Calculated properties

Calculations on monoclinic ordered CuCl0.25I0.75 in Cm, No. 8 (P = 1 GPa) with PBEsol yield a lattice constant a of 15.05 Å, a lattice constant b of 4.084 Å, a lattice constant c of 6.988 Å, a density of 5.835 g/cm³, a mean distance to the nearest neighbour of 2.428 Å and a shortest distance from Cl to its first shell of neighbours of 2.311 Å.
With PBE+U, we obtain for orthorhombic MnYBaO4 in Pnma, No. 62 a lattice constant a of 6.748 Å, a lattice constant b of 5.704 Å and a lattice constant c of 10.04 Å.